Computed values

CdAgLaP2 (space group #156) (on the lattice of LaAgCdAs2) was studied in hybrid DFT (HSE06), where its calculated lowest direct band-gap energy E_dir equals 1.340 eV.
Within LMBJ, Al4InAs2Sb3 (space group #8) (remark: doubtful) is found to have a hole effective mass (harmonic mean over directions) of 0.246 m₀.
Au2MgS4 (space group #88) was studied in DFT-PBEsol, where its shear modulus (VRH average) equals 30.11 GPa, its modulus of elasticity (Hill average) equals 79.21 GPa, its elastic stiffness constant C11 equals 107.8 GPa, its elastic stiffness constant C12 equals 44.06 GPa and its elastic stiffness constant C13 equals 51.51 GPa.
Within MACE-MPA-0 (machine-learned potential), ZrBaO3 (space group #140) (+3% shear strain between [110] and [001]) is found to have a strain energy of 3.182 meV atom⁻¹ and a stress in shear of 2.258 GPa.
GaAlNP (space group P3m1) (-2.25% uniaxial strain along [11-20]) was studied in DFT-PBEsol, where its V/N equals 15 A^3/atom.
Within TM, TiS2 (space group #205) is found to have an electronic density of states near the Fermi level (within about 0.4 eV) of 0.624 states/eV per atom.
Within SevenNet-l3i5 (machine-learned potential), InTi6Sb2 (space group #189) (remark: doubtful: it relaxed to a cell whose proportions differ from the given one's by over 8%) is found to have a min. optical phonon freq. at Γ (imag. as negative) of 56.91 cm^-1.
Al6TeO12 (space group #148) was studied in hybrid DFT (HSE06), where its elastic stiffness constant C13 equals 171.2 GPa, its elastic stiffness constant C33 equals 354.9 GPa, its elastic stiffness constant C44 equals 157.7 GPa, its Poisson's ratio (Voigt–Reuss–Hill average) equals 0.278, its longitudinal wave velocity of the polycrystalline aggregate equals 9.290 km s⁻¹ and its transverse elastic wave velocity in the polycrystal equals 5.154 km s⁻¹.
Within hybrid DFT (HSE06), GaInMo2O6 (space group #6) is found to have a V/N of 13 A^3/atom.
Mg2CdI6 (space group C2/m) was studied in HSE06+D3, where its calculated E_gap equals 3.5 eV.
Within r2SCAN+SOC, GaCdCsCl6 (space group #149) is found to have an average electron effective mass of 0.80 m₀.
Within hybrid DFT (HSE06), MoRu4Co (space group R3) (+1.6% biaxial strain in the (0001) plane) is found to have a V/N of 13 A^3/atom.
CdPbSe2 (space group P4/mmm) was studied in DFT (r2SCAN), where its density equals 7.539 g cm⁻³, its average nearest-neighbour interatomic distance equals 2.973 Å, its average nearest-neighbor distance around Pb (CN = 6) equals 2.974 Å and its average nearest-neighbor distance around Cd (CN = 6) equals 2.974 Å.
Within HSE03+SOC, BaPtIrGe2 (space group I-4m2) is found to have an electronic density of states near the Fermi level (within about 0.2 eV) of 0.346 states/eV per atom.
Within DFT-PBEsol, CuPt-ordered GaInP2 is found to have a V/N of 23 A^3/atom.
Within HISS+SOC, Cr3Ta4 (space group #191) (+3.6% uniaxial strain along [0001]) is found to have a calculated E_gap of 0.0 eV.
GaTaF6 (space group #225) was studied in SevenNet-l3i5 (machine-learned potential), where its ΔEf equals -2.9 eV atom⁻¹.
Within MACE-MPA-0 (machine-learned potential), BaAgSn (space group P63/mmc) is found to have a ΔEf of -0.5 eV atom⁻¹.
Within DFT (LDA), Cs2KTlF4 (space group Cm) is found to have a ΔEf of -2.6 eV atom⁻¹.
CrRh4CuGa2 (space group P4/mmm) was studied in PET-OMat-S (machine-learned potential), where its elastic stiffness constant C44 equals 110.6 GPa, its Poisson's ratio (Voigt–Reuss–Hill average) equals 0.339, its longitudinal wave velocity of the polycrystalline aggregate equals 5.305 km s⁻¹, its transverse elastic wave velocity in the polycrystal equals 2.620 km s⁻¹ and its θD^el equals 366.7 K.
Zr4PdAg (space group I422) was studied in DFT-PBEsol, where its elastic stiffness constant C33 equals 194.1 GPa, its elastic stiffness constant C44 equals 25.32 GPa, its Poisson's ratio (Voigt–Reuss–Hill average) equals 0.423, its longitudinal wave velocity of the polycrystalline aggregate equals 4.378 km s⁻¹, its transverse elastic wave velocity in the polycrystal equals 1.601 km s⁻¹ and its θD^el equals 199.4 K.
SnRbCsBrCl3I2 (space group #5) was studied in DFT (r2SCAN), where its ΔEf equals -1.5 eV atom⁻¹.
AgAuIn2 (space group P-3m1) was studied in DFT-PBEsol, where its V/N equals 22 A^3/atom.
BiY2O2 (space group #139) was studied in mBEEF, where its electronic density of states near the Fermi level (within about 0.2 eV) equals 0.113 states/eV per atom.